When HfWC (11-20) [P3m1] (7.7 Å slab) is calculated with DFT-PBEsol, the E_surf is 3.23 J m-2.